Relaxed structures from a DFT study of Pd on Si's site at the Lomer edge dislocation in Si (Fd-3m)

They can include metastable forms and reference structures, such as a clean host or a free molecule. Learned potentials proposed many of the starting structures, and made any amorphous part.

The defect in the dipole's cell (PdSi559, charge -1, net moment 1 μB), relaxed in r2SCAN:
560
Lattice="19.118 -19.3038 -1.9265 19.1181 19.3038 1.9234 0 0 15.3992" pbc="T T T"
Si 19.192 -17.247 -0.002
Si 21.21 -15.866 -0.002
Si 17.381 -15.842 -0.002
Si 15.886 -11.68 -0.002
Si 19.622 -11.74 -0.002
Si 23.466 -11.734 -0.002
Si 12.112 -11.563 -0.005
Si 25.448 -10.372 -0.002
Si 14.038 -10.297 -0.003
Si 17.777 -10.318 -0.001
Si 21.548 -10.347 -0.002
Si 8.274 -6.47 0
Si 12.114 -6.474 -0.001
Si 15.829 -6.307 -0.001
Si 19.535 -6.193 0
Si 23.401 -6.168 -0.001
Si 27.356 -6.042 -0.001
Si 31.279 -6.045 0
Si 10.195 -5.237 -0.001
Si 6.492 -5.019 0
Si 13.898 -5.024 -0.001
Si 17.583 -4.813 -0.002
Si 21.4 -4.806 -0.001
Si 25.296 -4.744 -0.002
Si 33.336 -4.739 -0.001
Si 29.323 -4.585 0.002
Si 9.009 -1.241 -0.001
Si 11.393 -1.24 -0.001
Si 5.41 -0.762 0
Si 14.994 -0.76 -0.003
Si 1.535 -0.706 -0.001
Si 18.885 -0.689 -0.011
Si 35.894 -0.663 -0.004
Si 22.771 -0.638 -0.025
Si 26.703 -0.606 0.023
Si 31.946 -0.542 -0.003
Si 18.844 -18.591 1.923
Si 17.572 -14.485 1.923
Si 21.39 -14.495 1.923
Si 19.525 -13.107 1.923
Si 23.393 -13.137 1.923
Si 15.818 -12.992 1.924
Si 10.184 -9.024 1.919
Si 14.045 -9.012 1.922
Si 17.781 -8.982 1.924
Si 21.55 -8.956 1.923
Si 25.449 -8.937 1.923
Si 29.314 -8.932 1.924
Si 12.117 -7.754 1.921
Si 8.262 -7.744 1.926
Si 15.89 -7.623 1.923
Si 19.627 -7.561 1.924
Si 23.471 -7.571 1.923
Si 27.378 -7.488 1.924
Si 10.199 -3.989 1.924
Si 6.587 -3.717 1.924
Si 13.811 -3.72 1.924
Si 17.404 -3.451 1.919
Si 21.233 -3.422 1.915
Si 25.18 -3.345 1.924
Si 33.461 -3.338 1.923
Si 29.331 -3.134 1.935
Si 8.51 -2.474 1.924
Si 11.889 -2.475 1.924
Si 4.988 -2.096 1.925
Si 15.411 -2.097 1.921
Si 19.215 -2.041 1.915
Si 23.084 -2.009 1.91
Si 35.566 -2.017 1.922
Si 27.099 -1.927 1.941
Si 31.566 -1.896 1.924
Si 7.94 1.896 1.924
Si 12.458 1.895 1.923
Si 3.935 2.023 1.924
Si 16.464 2.024 1.921
Si 20.328 2.058 1.915
Si 24.129 2.055 1.862
Si 34.511 2.101 1.921
Si 27.612 2.471 1.915
Si 30.992 2.478 1.919
Si 10.198 3.109 1.923
Si 6.043 3.342 1.924
Si 14.354 3.342 1.923
Si 18.305 3.44 1.918
Si 22.141 3.457 1.888
Si 25.686 3.713 1.916
Si 32.913 3.723 1.921
Si 29.299 3.987 1.919
Si 8.257 7.481 1.924
Si 12.132 7.481 1.924
Si 16.038 7.571 1.925
Si 19.859 7.592 1.941
Si 23.61 7.635 1.929
Si 27.356 7.724 1.908
Si 10.195 8.923 1.925
Si 14.059 8.932 1.925
Si 17.942 8.977 1.936
Si 21.718 8.993 1.927
Si 25.453 9.017 1.926
Si 29.291 8.995 1.915
Si 23.681 12.998 1.924
Si 16.109 13.141 1.926
Si 19.975 13.114 1.925
Si 18.111 14.501 1.925
Si 21.928 14.491 1.924
Si 19.193 -17.247 3.849
Si 21.212 -15.866 3.848
Si 17.383 -15.841 3.848
Si 15.888 -11.679 3.85
Si 19.624 -11.74 3.848
Si 23.467 -11.735 3.848
Si 12.119 -11.559 3.85
Si 25.449 -10.372 3.848
Si 14.043 -10.294 3.85
Si 17.779 -10.318 3.85
Si 21.549 -10.347 3.848
Si 8.277 -6.468 3.849
Si 12.112 -6.479 3.849
Si 15.829 -6.307 3.848
Si 19.538 -6.187 3.846
Si 23.399 -6.167 3.847
Si 27.354 -6.041 3.849
Si 10.198 -5.235 3.849
Si 6.494 -5.019 3.849
Si 13.896 -5.027 3.848
Si 17.584 -4.81 3.846
Si 21.403 -4.796 3.843
Si 25.293 -4.743 3.849
Si 33.333 -4.735 3.848
Si 9.008 -1.241 3.849
Si 11.391 -1.242 3.849
Si 5.411 -0.762 3.85
Si 14.988 -0.764 3.847
Si 1.537 -0.706 3.85
Si 18.863 -0.705 3.846
Si 22.736 -0.665 3.841
Si 35.898 -0.663 3.847
Si 26.671 -0.555 3.846
Si 31.954 -0.542 3.847
Si 7.547 0.546 3.849
Si 12.851 0.545 3.848
Si 3.602 0.67 3.85
Si 16.796 0.671 3.846
Si 20.672 0.717 3.842
Si 24.54 0.77 3.836
Si 34.089 0.768 3.847
Si 28.114 1.245 3.844
Si 30.496 1.247 3.847
Si 10.197 4.57 3.849
Si 6.169 4.74 3.849
Si 14.225 4.739 3.848
Si 18.12 4.806 3.846
Si 21.937 4.804 3.831
Si 25.598 5.013 3.844
Si 33.008 5.024 3.847
Si 29.302 5.234 3.845
Si 8.233 6.033 3.849
Si 12.161 6.032 3.848
Si 16.117 6.166 3.848
Si 19.984 6.194 3.843
Si 23.677 6.311 3.846
Si 27.379 6.465 3.845
Si 31.222 6.47 3.847
Si 23.613 11.686 3.85
Si 22.118 15.849 3.848
Si 18.29 15.873 3.849
Si 20.308 17.254 3.848
Si 31.28 -6.046 3.852
Si 29.325 -4.588 3.854
Si 21.723 10.327 3.851
Si 25.457 10.298 3.851
Si 14.06 10.366 3.851
Si 17.949 10.359 3.858
Si 16.033 11.742 3.855
Si 19.877 11.747 3.851
Si 12.135 11.814 3.851
Si 18.845 -18.591 5.774
Si 17.572 -14.485 5.774
Si 21.39 -14.496 5.773
Si 19.525 -13.108 5.773
Si 23.393 -13.137 5.773
Si 15.818 -12.993 5.774
Si 10.185 -9.023 5.78
Si 14.046 -9.01 5.776
Si 17.783 -8.978 5.774
Si 21.55 -8.955 5.773
Si 25.448 -8.936 5.773
Si 29.315 -8.933 5.772
Si 12.118 -7.753 5.777
Si 8.262 -7.744 5.773
Si 15.891 -7.62 5.775
Si 19.63 -7.556 5.773
Si 23.469 -7.569 5.773
Si 27.378 -7.49 5.772
Si 10.198 -3.99 5.775
Si 6.587 -3.717 5.774
Si 13.809 -3.722 5.773
Si 17.398 -3.456 5.773
Si 21.225 -3.43 5.773
Si 25.168 -3.342 5.773
Si 33.459 -3.338 5.773
Si 29.316 -3.119 5.772
Si 8.51 -2.474 5.774
Si 11.887 -2.476 5.775
Si 4.988 -2.096 5.775
Si 15.409 -2.099 5.773
Si 19.208 -2.048 5.773
Si 23.065 -2.013 5.773
Si 35.566 -2.017 5.772
Si 27.066 -1.897 5.772
Si 31.564 -1.893 5.773
Si 7.941 1.896 5.774
Si 12.457 1.894 5.774
Si 3.936 2.023 5.774
Si 16.46 2.022 5.773
Si 20.318 2.054 5.773
Si 24.1 2.092 5.772
Si 34.514 2.102 5.772
Si 27.615 2.474 5.773
Si 30.994 2.478 5.773
Si 10.198 3.108 5.774
Si 6.043 3.342 5.774
Si 14.352 3.341 5.774
Si 18.301 3.437 5.773
Si 22.123 3.465 5.773
Si 25.692 3.718 5.773
Si 32.915 3.724 5.772
Si 29.303 3.99 5.773
Si 8.258 7.48 5.774
Si 12.135 7.479 5.774
Si 16.043 7.566 5.774
Si 19.886 7.556 5.774
Si 23.61 7.621 5.773
Si 27.372 7.739 5.773
Si 10.197 8.921 5.774
Si 14.063 8.929 5.774
Si 17.96 8.955 5.774
Si 21.723 8.987 5.773
Si 25.453 9.009 5.773
Si 29.303 9.007 5.773
Si 23.683 13 5.773
Si 16.106 13.147 5.774
Si 19.975 13.116 5.774
Si 18.11 14.503 5.774
Si 21.929 14.493 5.773
Si 19.192 -17.248 7.699
Si 21.211 -15.867 7.698
Si 17.381 -15.842 7.699
Si 15.886 -11.679 7.699
Si 19.622 -11.74 7.698
Si 23.466 -11.735 7.697
Si 12.112 -11.563 7.703
Si 25.448 -10.372 7.697
Si 14.038 -10.297 7.701
Si 17.777 -10.318 7.698
Si 21.547 -10.347 7.698
Si 8.274 -6.47 7.699
Si 12.115 -6.473 7.7
Si 15.831 -6.304 7.7
Si 19.538 -6.188 7.7
Si 23.4 -6.166 7.698
Si 27.355 -6.042 7.696
Si 31.281 -6.047 7.692
Si 10.195 -5.236 7.699
Si 6.492 -5.019 7.699
Si 13.899 -5.022 7.7
Si 17.586 -4.809 7.701
Si 21.404 -4.796 7.702
Si 25.294 -4.743 7.696
Si 33.336 -4.739 7.696
Si 29.326 -4.59 7.69
Si 9.008 -1.241 7.699
Si 11.391 -1.242 7.7
Si 5.411 -0.763 7.7
Si 14.989 -0.764 7.699
Si 1.537 -0.706 7.7
Si 18.863 -0.705 7.701
Si 22.737 -0.665 7.705
Si 35.898 -0.663 7.697
Si 26.671 -0.556 7.699
Si 31.954 -0.542 7.698
Si 7.547 0.546 7.699
Si 12.852 0.545 7.699
Si 3.602 0.669 7.7
Si 16.796 0.671 7.7
Si 20.672 0.717 7.703
Si 24.541 0.77 7.709
Si 34.089 0.768 7.697
Si 28.114 1.244 7.701
Si 30.496 1.247 7.7
Si 10.197 4.57 7.699
Si 6.169 4.74 7.699
Si 14.226 4.738 7.699
Si 18.12 4.805 7.701
Si 21.938 4.802 7.716
Si 25.598 5.013 7.703
Si 33.008 5.024 7.699
Si 29.302 5.234 7.701
Si 8.233 6.032 7.699
Si 12.161 6.032 7.699
Si 16.118 6.165 7.699
Si 19.985 6.193 7.703
Si 23.677 6.311 7.7
Si 27.379 6.465 7.701
Si 31.222 6.47 7.699
Si 21.723 10.327 7.696
Si 25.457 10.298 7.695
Si 14.062 10.363 7.698
Si 17.95 10.359 7.69
Si 16.034 11.741 7.693
Si 19.878 11.748 7.696
Si 23.614 11.686 7.696
Si 12.138 11.809 7.698
Si 22.118 15.848 7.698
Si 18.289 15.873 7.699
Si 20.307 17.254 7.698
Si 18.842 -18.592 9.623
Si 17.566 -14.485 9.624
Si 21.387 -14.496 9.623
Si 19.522 -13.108 9.623
Si 23.391 -13.137 9.622
Si 15.813 -12.992 9.624
Si 10.185 -9.018 9.626
Si 14.045 -9.009 9.624
Si 17.781 -8.982 9.623
Si 21.551 -8.955 9.622
Si 25.449 -8.937 9.622
Si 29.314 -8.932 9.621
Si 12.118 -7.751 9.624
Si 8.259 -7.745 9.625
Si 15.891 -7.621 9.624
Si 19.627 -7.561 9.622
Si 23.471 -7.571 9.622
Si 27.378 -7.488 9.621
Si 10.198 -3.99 9.624
Si 6.586 -3.718 9.624
Si 13.812 -3.719 9.625
Si 17.405 -3.45 9.627
Si 21.234 -3.423 9.629
Si 25.181 -3.345 9.621
Si 33.463 -3.341 9.622
Si 29.332 -3.136 9.61
Si 8.51 -2.474 9.624
Si 11.888 -2.476 9.625
Si 4.987 -2.096 9.624
Si 15.412 -2.096 9.626
Si 19.216 -2.041 9.631
Si 23.085 -2.009 9.635
Si 35.567 -2.018 9.622
Si 27.102 -1.928 9.602
Si 31.567 -1.898 9.62
Si 7.94 1.896 9.624
Si 12.458 1.895 9.625
Si 3.935 2.023 9.625
Si 16.465 2.024 9.626
Si 20.328 2.058 9.632
Si 34.511 2.1 9.623
Si 27.612 2.471 9.63
Si 30.992 2.477 9.627
Si 10.199 3.109 9.624
Si 6.043 3.342 9.624
Si 14.354 3.342 9.625
Si 18.306 3.439 9.63
Si 25.686 3.713 9.632
Si 32.913 3.722 9.624
Si 29.3 3.987 9.627
Si 8.257 7.48 9.624
Si 12.132 7.48 9.624
Si 16.038 7.57 9.622
Si 19.859 7.591 9.606
Si 23.61 7.634 9.618
Si 27.356 7.724 9.638
Si 10.195 8.921 9.624
Si 14.06 8.93 9.623
Si 17.943 8.976 9.612
Si 21.719 8.993 9.62
Si 25.453 9.017 9.62
Si 29.291 8.995 9.631
Si 23.682 12.999 9.622
Si 16.11 13.14 9.621
Si 19.975 13.114 9.622
Si 18.111 14.502 9.623
Si 21.928 14.491 9.623
Si 24.131 2.053 9.683
Si 22.143 3.455 9.658
Si 19.184 -17.246 11.548
Si 21.206 -15.867 11.547
Si 17.369 -15.843 11.548
Si 15.886 -11.679 11.548
Si 19.622 -11.74 11.548
Si 23.466 -11.734 11.547
Si 12.114 -11.559 11.549
Si 25.448 -10.372 11.547
Si 14.04 -10.295 11.548
Si 17.777 -10.318 11.548
Si 21.548 -10.347 11.547
Si 8.274 -6.469 11.549
Si 12.113 -6.474 11.549
Si 15.829 -6.307 11.549
Si 19.535 -6.193 11.546
Si 23.401 -6.168 11.546
Si 27.356 -6.042 11.546
Si 31.279 -6.045 11.546
Si 10.195 -5.236 11.549
Si 6.491 -5.019 11.549
Si 13.898 -5.023 11.549
Si 17.584 -4.813 11.549
Si 21.401 -4.806 11.547
Si 25.297 -4.744 11.547
Si 33.336 -4.739 11.547
Si 29.323 -4.586 11.544
Si 9.009 -1.241 11.549
Si 11.393 -1.241 11.55
Si 5.41 -0.763 11.55
Si 1.535 -0.706 11.55
Si 35.894 -0.664 11.547
Si 26.704 -0.608 11.519
Si 31.946 -0.544 11.548
Si 7.547 0.545 11.549
Si 12.855 0.546 11.55
Si 3.601 0.669 11.55
Si 34.082 0.765 11.547
Si 10.195 4.571 11.549
Si 6.167 4.74 11.549
Si 14.222 4.741 11.549
Si 21.871 4.876 11.538
Si 33 5.025 11.548
Si 8.231 6.033 11.549
Si 12.158 6.033 11.549
Si 16.111 6.169 11.549
Si 19.943 6.246 11.528
Si 23.659 6.322 11.538
Si 21.721 10.327 11.546
Si 25.453 10.297 11.548
Si 14.059 10.366 11.547
Si 17.95 10.357 11.545
Si 16.034 11.74 11.547
Si 19.876 11.747 11.547
Si 23.611 11.686 11.547
Si 12.135 11.814 11.547
Si 22.118 15.847 11.548
Si 18.29 15.872 11.548
Si 20.308 17.253 11.548
Si 14.995 -0.759 11.55
Si 18.886 -0.689 11.558
Si 22.771 -0.639 11.571
Si 16.807 0.674 11.553
Si 20.702 0.734 11.568
Si 24.656 0.716 11.603
Si 28.104 1.228 11.554
Si 30.485 1.245 11.551
Si 18.113 4.816 11.551
Si 25.548 4.973 11.583
Si 29.281 5.229 11.555
Si 27.341 6.435 11.566
Si 31.207 6.463 11.552
Si 18.842 -18.591 13.473
Si 17.567 -14.485 13.472
Si 21.388 -14.496 13.472
Si 19.522 -13.108 13.472
Si 23.391 -13.137 13.472
Si 15.812 -12.993 13.473
Si 10.185 -9.018 13.473
Si 14.046 -9.009 13.473
Si 17.782 -8.981 13.473
Si 21.551 -8.955 13.472
Si 25.45 -8.936 13.472
Si 29.315 -8.932 13.472
Si 12.119 -7.751 13.473
Si 8.259 -7.745 13.474
Si 15.891 -7.621 13.473
Si 19.628 -7.56 13.473
Si 23.471 -7.569 13.472
Si 27.38 -7.488 13.472
Si 10.198 -3.99 13.474
Si 6.586 -3.718 13.474
Si 13.811 -3.72 13.474
Si 17.402 -3.454 13.473
Si 21.228 -3.438 13.473
Si 25.177 -3.348 13.472
Si 33.461 -3.341 13.473
Si 29.322 -3.131 13.472
Si 8.509 -2.474 13.474
Si 11.887 -2.476 13.474
Si 4.987 -2.096 13.475
Si 15.411 -2.098 13.473
Si 19.214 -2.049 13.473
Si 23.066 -2.027 13.473
Si 35.565 -2.019 13.472
Si 27.09 -1.921 13.472
Si 31.563 -1.899 13.472
Si 7.939 1.896 13.474
Si 12.462 1.897 13.473
Si 3.932 2.023 13.474
Si 16.481 2.035 13.473
Pd 23.897 1.974 13.468
Si 20.411 2.121 13.473
Si 34.493 2.103 13.471
Si 27.52 2.452 13.473
Si 30.957 2.491 13.472
Si 10.2 3.109 13.473
Si 6.041 3.342 13.474
Si 14.361 3.344 13.473
Si 18.333 3.445 13.473
Si 22.176 3.62 13.474
Si 25.503 3.585 13.475
Si 32.89 3.724 13.472
Si 29.229 3.971 13.472
Si 8.257 7.481 13.474
Si 12.132 7.481 13.473
Si 16.037 7.572 13.474
Si 19.865 7.585 13.473
Si 23.603 7.626 13.473
Si 27.361 7.735 13.473
Si 10.195 8.923 13.473
Si 14.058 8.933 13.474
Si 17.946 8.972 13.473
Si 21.718 8.994 13.473
Si 25.446 9.012 13.473
Si 29.295 9.002 13.472
Si 23.681 12.998 13.473
Si 16.109 13.141 13.474
Si 19.974 13.113 13.473
Si 18.111 14.501 13.473
Si 21.927 14.491 13.473
Si 24.655 0.72 15.338
Si 7.547 0.546 15.398
Si 12.855 0.546 15.397
Si 3.601 0.669 15.399
Si 16.806 0.673 15.394
Si 20.7 0.734 15.378
Si 34.082 0.766 15.397
Si 28.105 1.228 15.391
Si 30.485 1.246 15.394
Si 10.195 4.571 15.398
Si 6.167 4.74 15.398
Si 14.221 4.742 15.398
Si 18.113 4.817 15.396
Si 21.87 4.878 15.408
Si 25.547 4.974 15.364
Si 33 5.025 15.396
Si 29.281 5.229 15.39
Si 8.232 6.033 15.398
Si 12.158 6.033 15.398
Si 16.11 6.17 15.398
Si 19.942 6.247 15.419
Si 23.659 6.323 15.407
Si 27.341 6.435 15.38
Si 31.207 6.463 15.392
Si 21.721 10.327 15.399
Si 25.453 10.297 15.397
Si 14.059 10.367 15.399
Si 17.95 10.357 15.401
Si 16.034 11.74 15.4
Si 19.876 11.747 15.399
Si 23.611 11.686 15.398
Si 12.135 11.815 15.399
Si 22.117 15.847 15.398
Si 18.289 15.872 15.399
Si 20.307 17.253 15.398
